Crystal; Space group; Case; Functional; Remark; Result
c-boron nitride; -; carbon atom occupying a nitrogen lattice site next to a hydrogen interstitial, charge -1, spin 1/2, about Cs symmetry, nucleus: N with 4 B at 1.55 to 1.56 Å, 3.61 Å from the atom with the most spin, mean of 2 alike; HSE; this charge is never the stable one; "isotropic part of the nitrogen-14 hyperfine tensor 16.0 MHz; nitrogen-14 anisotropic hyperfine parameter (A∥ − a)/2 0.47 MHz; ¹⁴N quadrupole coupling constant e²qQ/h -0.28 MHz; EFG asymmetry parameter η 0.05; local spin population from Voronoi analysis 0.012 electrons; site-projected net spin of s character (PAW sphere) 0.005 electrons"
wurtzite AlN; P63mc; Os on Al's site, charge +2, spin 1/2, about Cs symmetry, nucleus: N with 3 Al at 1.95 to 1.96 Å and 1 Os at 2.01 Å, 2.01 Å from the atom with the most spin; HSE; -; "isotropic part of the nitrogen-14 hyperfine tensor -0.28 MHz; nitrogen-14 anisotropic hyperfine parameter (A∥ − a)/2 3.65 MHz; ¹⁴N quadrupole coupling constant e²qQ/h 2.61 MHz; EFG asymmetry parameter η 0.52; local spin population from Voronoi analysis 0.054 electrons; Np↑ − Np↓ in the atom's PAW sphere 0.030 electrons"
hexagonal gallium nitride; -; iron atom occupying a gallium lattice site next to an oxygen atom occupying a nitrogen lattice site, charge 0, spin 2, about Cs symmetry, nucleus: N with 3 Ga at 1.90 to 1.92 Å and 1 Fe at 2.07 Å, 2.07 Å from the atom with the most spin; r2SCAN on HSE06 geometries; in a test radical the isotropic part was over 25% off the all-electron value; "isotropic part of the nitrogen-14 hyperfine tensor 4.15 MHz; nitrogen-14 anisotropic hyperfine parameter (A∥ − a)/2 0.69 MHz"
beta-silicon nitride; -; iridium interstitial, charge -2, spin 1/2, about C3h symmetry, nucleus: N with 3 Si at 1.71 to 1.78 Å, 2.98 Å from the atom with the most spin, mean of 6 alike; PBEsol on HSE06 geometries; this charge is never the stable one; "isotropic part of the nitrogen-14 hyperfine tensor 4.77 MHz; nitrogen-14 anisotropic hyperfine parameter (A∥ − a)/2 1.71 MHz; ¹⁴N quadrupole coupling constant e²qQ/h -1.98 MHz; local spin population from Voronoi analysis 0.036 electrons"
orthorhombic disilicon dinitride oxide; Cmc21; nickel atom occupying a silicon lattice site, charge -1, spin 3/2, about C1 symmetry, nucleus: N with 2 Si at 1.68 Å and 1 Ni at 1.87 Å, 1.87 Å from the atom with the most spin; DD-PBE0 on HSE06 geometries; -; "isotropic part of the nitrogen-14 hyperfine tensor 11.1 MHz; nitrogen-14 anisotropic hyperfine parameter (A∥ − a)/2 2.12 MHz; ¹⁴N quadrupole coupling constant e²qQ/h -1.67 MHz; local spin population from Voronoi analysis 0.181 electrons"
monoclinic hafnium oxide; P21/c; zirconium atom occupying a hafnium lattice site next to a nitrogen interstitial, charge 0, spin 1/2, about C1 symmetry, nucleus: N with 1 O at 1.38 Å, 2 Hf at 2.18 to 2.21 Å and 1 Zr at 2.73 Å, part of the defect and with the most spin; PBEsol on HSE06 geometries; this charge is never the stable one; "isotropic part of the nitrogen-14 hyperfine tensor 15.3 MHz; nitrogen-14 anisotropic hyperfine parameter (A∥ − a)/2 32.6 MHz; ¹⁴N quadrupole coupling constant e²qQ/h -5.67 MHz; local spin population from Voronoi analysis 0.619 electrons"
diamond-cubic Ge; Fd-3m; N on Ge's site next to Si on Ge's site, at the measured lattice, charge 0, spin 1/2, about Cs symmetry, nucleus: N with 1 Si at 1.80 Å and 2 Ge at 1.99 to 2.00 Å, part of the defect, 3.02 Å from the atom with the most spin; r2SCAN on HSE06 geometries; in a test radical the isotropic part was over 25% off the all-electron value; "isotropic part of the nitrogen-14 hyperfine tensor 43.5 MHz; nitrogen-14 anisotropic hyperfine parameter (A∥ − a)/2 3.45 MHz"
rock-salt magnesium oxide; -; nitrogen atom occupying an oxygen lattice site next to a hydrogen interstitial, charge +1, spin 1/2, about Cs symmetry, nucleus: N with 1 H at 1.02 Å and 6 Mg at 2.17 to 2.30 Å, part of the defect and with the most spin; HSE; -; "isotropic part of the nitrogen-14 hyperfine tensor 18.5 MHz; nitrogen-14 anisotropic hyperfine parameter (A∥ − a)/2 35.7 MHz; ¹⁴N quadrupole coupling constant e²qQ/h -5.53 MHz; EFG asymmetry parameter η 0.77; local spin population from Voronoi analysis 0.690 electrons; site-projected net spin of s character (PAW sphere) 0.016 electrons"
ordered Hf0.5Zr0.5O2; Pc; nitrogen atom occupying an oxygen lattice site next to a nitrogen atom occupying an oxygen lattice site, polar orthorhombic phase, Hf and Zr in alternate (001) planes, charge +1, spin 1/2, on the O site with 1 Hf and 2 Zr at a mean 2.11 Å and the O site with 1 Hf and 2 Zr at a mean 2.11 Å, about C1 symmetry, nucleus: N with 1 N at 1.36 Å, 2 Zr at 2.19 to 2.20 Å and 2 Hf at 2.34 to 2.90 Å, part of the defect, 1.36 Å from the atom with the most spin; DD-PBE0 on HSE06 geometries; -; "isotropic part of the nitrogen-14 hyperfine tensor 4.25 MHz; nitrogen-14 anisotropic hyperfine parameter (A∥ − a)/2 15.0 MHz; ¹⁴N quadrupole coupling constant e²qQ/h -3.38 MHz; local spin population from Voronoi analysis 0.293 electrons"
cubic yttrium oxide; Ia-3; nitrogen atom occupying an oxygen lattice site next to the yttrium vacancy, charge 0, spin 1, on the Y site with 6 O at a mean 2.28 Å, about C1 symmetry, nucleus: N with 1 O at 1.26 Å and 2 Y at 2.70 to 2.75 Å, part of the defect and with the most spin; r2SCAN on HSE06 geometries; in a test radical the isotropic part was over 25% off the all-electron value; "isotropic part of the nitrogen-14 hyperfine tensor 39.1 MHz; nitrogen-14 anisotropic hyperfine parameter (A∥ − a)/2 -18.5 MHz"